Calculated properties

## monoclinic HfO2 in #14, Co(i) center, charge +2, spin 1/2, about Ci symmetry, nucleus: Co with 4 O at 1.87 to 1.89 Å and 2 Hf at 2.53 Å, part of the defect and with the most spin
r2SCAN on HSE06 geometries results
remark: transition-metal guests' couplings missed their lab check; the orbital term is left out, and may be large; in a test radical the isotropic part was over 25% off the all-electron value
isotropic hyperfine coupling constant of ⁵⁹Co: 254 MHz
axial part (A_∥ − A_iso)/2 of the ⁵⁹Co hyperfine coupling: 146 MHz